Simulation summary

Within rev-vdW-DF2, an ordered monolayer of the alkyne C14H26 (R-C≡CH → RCC* + ½ H2, R = dodecyl) on bare Al(111) substrate (1-molecule cell, 4.84 molecules/nm²) (remark: this kind of calculation missed its lab check; such changes were mostly too negative; a thicker slab binds a little more weakly) is found to have a ΔΦ of -1.45 eV.